| formula | symmetry | case | functional | remark | result |
|---|---|---|---|---|---|
| W₂RuAg | #123 | - | r²SCAN | - | density of states N(E) averaged over approximately EF ± 0.4 eV 0.590 states/eV per atom |
| MoP₂ | #36 | - | LDA | - | density of states N(E) averaged over approximately EF ± 0.4 eV 0.189 states/eV per atom |
| AgAuC2O6 | R-3 | 1 + 1 superlattice | AM05 | doubtful: the average over energy may be far from the value at the Fermi level itself, and can even change the other way | density of states N(E) averaged over approximately EF ± 0.4 eV 0.485 states/eV per atom |
| MnP-type PdGe | Pnma | - | optB88-vdW | - | density of states N(E) averaged over approximately EF ± 0.4 eV 0.302 states/eV per atom |
| TiMgGa | #194 | - | SOGGA | - | density of states N(E) averaged over approximately EF ± 0.4 eV 0.665 states/eV per atom |
| Hf₃Ru₂Ir | #123 | - | WC | - | density of states N(E) averaged over approximately EF ± 0.4 eV 0.590 states/eV per atom |
| TiMoS₂Te₂ | #156 | - | LDA | - | density of states N(E) averaged over approximately EF ± 0.4 eV 0.457 states/eV per atom |
| Zr₂HfTiSi₄ | #6 | 1 + 1 superlattice | r²SCAN | - | density of states N(E) averaged over approximately EF ± 0.4 eV 0.311 states/eV per atom |
| tetragonal MoGe₂ | - | - | r2SCAN+SOC | - | density of states N(E) averaged over approximately EF ± 0.4 eV 0.202 states/eV per atom |
| Au3InSb2 | I4/mmm | - | GGA-PBEsol | - | density of states N(E) averaged over approximately EF ± 0.4 eV 0.427 states/eV per atom |
| LiIr2Si | Fm-3m | - | LDA | - | density of states N(E) averaged over approximately EF ± 0.4 eV 0.310 states/eV per atom; G_Hill 142.1 GPa; E_VRH 361.5 GPa; c11 484.0 GPa; c12 155.1 GPa; c44 128.8 GPa |
| Hf₂Zr₂RuRh₃ | #38 | 1 + 1 superlattice | r²SCAN | - | density of states N(E) averaged over approximately EF ± 0.4 eV 0.430 states/eV per atom |